Computed values

Calculations on Ir1 Na2 O6 Rb3 (C2/m, No. 12) with DFT (r2SCAN) yield a density of states at the Fermi level with spin-orbit coupling of 0.28 per eV per atom.
With r2SCAN with HSE06 band edges, we obtain for a nitrogen-on-oxygen substitution in hexagonal yttrium oxide (P-3m1, No. 164) (1a site (0, 0, 0), most favorable growth conditions for the defect) a defect formation energy with E<sub>F</sub> halfway between the VBM and CBM of 1.05 eV.